DFT results

Compound & Symmetry & Theory & Result \\
\hline
KSrVO4 & Pnma, orthorhombic & r²SCAN & electron DOS effective mass 17 mₑ; effective density of states at the conduction band edge at 300 K 1.7e+21 cm^-3; gap to the next-higher conduction band 0.00 eV; mh* 2.8 mₑ; hole DOS effective mass 4.6 mₑ; VB effective density of states at 300 K 2.5e+20 cm^-3 \\
Tl3GeTe3 & P-1, triclinic & r2SCAN+rVV10 & electron DOS effective mass 0.52 mₑ; effective density of states at the conduction band edge at 300 K 9.4e+18 cm^-3; gap to the next-higher conduction band 0.14 eV; mh* 0.78 mₑ; hole DOS effective mass 1.6 mₑ; VB effective density of states at 300 K 5.1e+19 cm^-3 \\
RbAlP2Se7 & C2, monoclinic & r2SCAN+rVV10 & electron DOS effective mass 1.1 mₑ; effective density of states at the conduction band edge at 300 K 2.7e+19 cm^-3; gap to the next-higher conduction band 0.47 eV; mh* 1.2 mₑ; hole DOS effective mass 2.4 mₑ; VB effective density of states at 300 K 9.4e+19 cm^-3 \\
C10H10O4 & P-1 & r2SCAN+rVV10 & electron DOS effective mass 9.8 mₑ; effective density of states at the conduction band edge at 300 K 7.7e+20 cm^-3; gap to the next-higher conduction band 0.29 eV; mh* 6.6 mₑ; hole DOS effective mass 9.5 mₑ; VB effective density of states at 300 K 7.3e+20 cm^-3 \\
Fr2NiO2 & I4/mmm & r2SCAN+U+rVV10 & electron DOS effective mass 12 mₑ; effective density of states at the conduction band edge at 300 K 1e+21 cm^-3; energy difference from the first conduction band to the next with the same spin 0.00 eV; mh* 14 mₑ; hole DOS effective mass 16 mₑ; VB effective density of states at 300 K 1.6e+21 cm^-3 \\
C20H24Br2N8O6S2 & P-1, triclinic & r2SCAN+rVV10 & electron DOS effective mass 11 mₑ; effective density of states at the conduction band edge at 300 K 8.7e+20 cm^-3; gap to the next-higher conduction band 1.68 eV; mh* 43 mₑ; hole DOS effective mass 14 mₑ; VB effective density of states at 300 K 1.4e+21 cm^-3 \\
K3Ce2TiSe6 & C2/m, monoclinic & r2SCAN+rVV10 & electron DOS effective mass 2.1 mₑ; effective density of states at the conduction band edge at 300 K 7.6e+19 cm^-3; energy difference from the first conduction band to the next with the same spin 0.04 eV; energy of the opposite-spin conduction band minimum above the CBM 0.42 eV; hole DOS effective mass 15 mₑ; VB effective density of states at 300 K 1.4e+21 cm^-3 \\
La3Au3Bi4 & I-43d, cubic & r2SCAN+rVV10 & electron DOS effective mass 0.67 mₑ; effective density of states at the conduction band edge at 300 K 1.4e+19 cm^-3; gap to the next-higher conduction band 0.45 eV; mh* 1.2 mₑ; hole DOS effective mass 6.6 mₑ; VB effective density of states at 300 K 4.2e+20 cm^-3 \\
C8H5F3N2 & P32 & r2SCAN+rVV10 & electron DOS effective mass 7.5 mₑ; effective density of states at the conduction band edge at 300 K 5.2e+20 cm^-3; gap to the next-higher conduction band 0.02 eV; mh* 6.3 mₑ; hole DOS effective mass 11 mₑ; VB effective density of states at 300 K 8.6e+20 cm^-3 \\
Y6TeO12 & R-3, rhombohedral & r²SCAN & electron DOS effective mass 0.89 mₑ; effective density of states at the conduction band edge at 300 K 2.1e+19 cm^-3; gap to the next-higher conduction band 1.80 eV; mh* 4.4 mₑ; hole DOS effective mass 12 mₑ; VB effective density of states at 300 K 1.1e+21 cm^-3 \\
monoclinic Na3YCl6 & P21/c, monoclinic & r2SCAN+rVV10 & electron DOS effective mass 14 mₑ; effective density of states at the conduction band edge at 300 K 1.2e+21 cm^-3; gap to the next-higher conduction band 0.00 eV; mh* 4.1 mₑ; hole DOS effective mass 4.8 mₑ; VB effective density of states at 300 K 2.7e+20 cm^-3 \\
CmV(PO4)2 & C2, monoclinic & r2SCAN+U & electron DOS effective mass 26 mₑ; effective density of states at the conduction band edge at 300 K 3.3e+21 cm^-3; energy difference from the first conduction band to the next with the same spin 1.24 eV; mh* 35 mₑ; hole DOS effective mass 13 mₑ; VB effective density of states at 300 K 1.2e+21 cm^-3 \\
Cs5Br4Cl & Immm & r2SCAN+rVV10 & electron DOS effective mass 0.39 mₑ; effective density of states at the conduction band edge at 300 K 6e+18 cm^-3; gap to the next-higher conduction band 0.57 eV; mh* 3.0 mₑ; hole DOS effective mass 13 mₑ; VB effective density of states at 300 K 1.2e+21 cm^-3 \\
LaSe2 & P21/c, monoclinic & r2SCAN+rVV10 & electron DOS effective mass 0.41 mₑ; effective density of states at the conduction band edge at 300 K 6.7e+18 cm^-3; gap to the next-higher conduction band 0.76 eV; mh* 0.24 mₑ; hole DOS effective mass 1.9 mₑ; VB effective density of states at 300 K 6.4e+19 cm^-3 \\
NaYCoCl6 & P-31c & r2SCAN+U+rVV10 & electron DOS effective mass 23 mₑ; effective density of states at the conduction band edge at 300 K 2.7e+21 cm^-3; energy difference from the first conduction band to the next with the same spin 0.71 eV; mh* 18 mₑ; hole DOS effective mass 18 mₑ; VB effective density of states at 300 K 1.9e+21 cm^-3 \\
Rb2MnPdBr6 & Fm-3m, cubic & r2SCAN+U+rVV10 & electron DOS effective mass 0.53 mₑ; effective density of states at the conduction band edge at 300 K 9.8e+18 cm^-3; energy difference from the first conduction band to the next with the same spin 1.66 eV; energy of the opposite-spin conduction band minimum above the CBM 3.21 eV; mh* 1.4 mₑ; hole DOS effective mass 5.1 mₑ \\
U(PO4)(OH) & Cmce, orthorhombic & r2SCAN+U & electron DOS effective mass 14 mₑ; effective density of states at the conduction band edge at 300 K 1.4e+21 cm^-3; energy difference from the first conduction band to the next with the same spin 0.00 eV; mh* 49 mₑ; hole DOS effective mass 22 mₑ; VB effective density of states at 300 K 2.7e+21 cm^-3 \\
LiGd2FeO6 & R-3, rhombohedral & r2SCAN+U & electron DOS effective mass 7.5 mₑ; effective density of states at the conduction band edge at 300 K 5.1e+20 cm^-3; energy difference from the first conduction band to the next with the same spin 0.04 eV; mh* 1.5 mₑ; hole DOS effective mass 1.8 mₑ; VB effective density of states at 300 K 6e+19 cm^-3 \\
Gd2Hf2O5S2 & I4/mmm & r²SCAN & electron DOS effective mass 1.9 mₑ; effective density of states at the conduction band edge at 300 K 6.3e+19 cm^-3; energy difference from the first conduction band to the next with the same spin 0.28 eV; mh* 0.81 mₑ; hole DOS effective mass 2.6 mₑ; VB effective density of states at 300 K 1.1e+20 cm^-3 \\
CsCuNiCl6 & C2, monoclinic & r2SCAN+U+rVV10 & electron DOS effective mass 3.7 mₑ; effective density of states at the conduction band edge at 300 K 1.8e+20 cm^-3; energy of the opposite-spin conduction band minimum above the CBM 0.11 eV; mh* 11 mₑ; hole DOS effective mass 8.2 mₑ; VB effective density of states at 300 K 5.9e+20 cm^-3 \\
Na2PbBr4 & Cmmm, orthorhombic & r2SCAN+rVV10 & electron DOS effective mass 1.3 mₑ; effective density of states at the conduction band edge at 300 K 3.6e+19 cm^-3; gap to the next-higher conduction band 0.53 eV; mh* 1.7 mₑ; hole DOS effective mass 2.8 mₑ; VB effective density of states at 300 K 1.2e+20 cm^-3 \\
Zn2(O2)(SeO4)2 & P21/c & r²SCAN & electron DOS effective mass 16 mₑ; effective density of states at the conduction band edge at 300 K 1.6e+21 cm^-3; energy difference from the first conduction band to the next with the same spin 0.00 eV; energy of the opposite-spin conduction band minimum above the CBM 0.32 eV; hole DOS effective mass 21 mₑ; VB effective density of states at 300 K 2.5e+21 cm^-3 \\
Y4Cu6MnS10 & P-1 & r²SCAN & electron DOS effective mass 1.9 mₑ; effective density of states at the conduction band edge at 300 K 6.5e+19 cm^-3; energy difference from the first conduction band to the next with the same spin 0.06 eV; mh* 2.2 mₑ; hole DOS effective mass 3.4 mₑ; VB effective density of states at 300 K 1.6e+20 cm^-3 \\
K2CuF5 & P4/mmm, tetragonal & r²SCAN & electron DOS effective mass 11 mₑ; effective density of states at the conduction band edge at 300 K 9.4e+20 cm^-3; energy difference from the first conduction band to the next with the same spin 0.69 eV; mh* 48 mₑ; hole DOS effective mass 25 mₑ; VB effective density of states at 300 K 3.1e+21 cm^-3 \\